Computed values

Task: estimate the DFT (PBEsol) result for a V(O)[0] center (site 2 of 2) in tetragonal Cr2YSrO8 (I-4m2, #119) (36-atom host supercell) (remark: doubtful).
Answer: largest local magnetic moment (spin contribution) 1.555 μB

Task: estimate the DFT (r2SCAN) result for a Hg(Zn)[0] center in orthorhombic ZnHg3S2Se2 (Cmm2, #35) (32-atom host supercell).
Answer: average outward movement of the atoms coordinating the defect site 0.189 Å and max. displacement of host atoms 0.232 Å

Task: estimate the HISS result for the (100) tetragonal Fe2YbGe2 surface (I4/mmm, #139) (t_film = 5.8 Å) (remark: doubtful: the result may owe much to the strain of another method's geometry).
Answer: total magnetic moment per atom 0.97 Bohr magnetons per atom

Task: estimate the TM result for cubic Rh3Fe5 (Im-3m, #229).
Answer: total magnetic moment per atom 2.25 Bohr magnetons per atom